First-principles data

Formula; Space group; Case; Method; Remark; Result; experimental value
germanium carbide; P-6m2; -; GFN1-xTB (tight binding); -; volume 11.3 Å3/atom; -
Au3Co3Fe2; Pmmm; -; GGA-PBEsol; -; "N(E) within ~0.2 eV of EF 0.852 states/eV per atom; spin polarization P close to the Fermi level -64.46 %; maximum local spin moment 2.932 μ_B"; -
NbTaNa2O6; R3; -; r²SCAN; without LO-TO splitting; ω_max(Γ) 796 1/cm; -
Mo3LiSe6; P-3m1; -; GFN1-xTB (tight binding); "doubtful: it relaxed to a cell whose proportions differ from the given one's by over 8%; without LO-TO splitting"; ω_max(Γ) 342 1/cm; -
AlYN2; R-3m; -; GGA-PBEsol; -; lowest Γ-point phonon frequency excluding acoustic modes (imaginary reported as negative) 168.2 1/cm; -
Ti2W2Cu; Cm; -1% uniaxial strain along [010]; MACE-MPA-0 (machine-learned potential); -; "E_strain 0.598 meV/atom; uniaxial stress σ (positive in tension) -1.239 GPa"; -
CdI2-type magnesium iodide; -; +3.38% shear deformation between [1-100] and [11-20]; DFT-LDA; -; "E_strain 2.085 meV/atom; stress in shear 0.617 GPa"; -
ruthenium diselenide; Pnnm; -; GGA-PBE; without LO-TO splitting; ω_max(Γ) 272 1/cm; -
magnesium metastannate; R32; under uniaxial strain of +2.4% in the [11-20] direction; GLLB-SC; -; calculated bandgap 4.58 eV; MgSnO3 (phase not stated): optical gap = 3.38 eV (film, direct allowed, spray-deposited from 1:1 Mg:Sn solution, annealed at 500 C, Tauc plot)
InScO3; P63/mmc; -; MACE-MPA-0 (machine-learned potential); -; E_form -2.66 eV/atom; -
VZrGe2; Cmmm; at 5 GPa; r²SCAN; -; "N(E) within ~0.2 eV of EF 0.544 states/eV per atom; average Fermi velocity 3.751 10⁵ m/s"; -
ZrNiTl2Te4; I-42m; -; r²SCAN; -; magnetization M 0.25 μB/atom; -
B2NP; P-4m2; -; PW91; -; harmonic average of the effective mass of holes over crystal directions 0.285 m_0; -
ordered VS1.5Se0.5; -; 2D form, +4% equibiaxial in-plane strain; HSEsol; doubtful: this k-mesh is coarse for a metal; valence band maximum below the vacuum level 6.89 eV; -
Sn3La5; P63/mcm; -; r²SCAN; -; volume 34.7 Å3/atom; -
2H-tungsten disulfide; P63/mmc; -; rev-vdW-DF2; -; calculated minimum direct energy gap 1.802 eV; smallest direct gap = 1.98 eV (300 K, A exciton transition energy, exciton binding not added)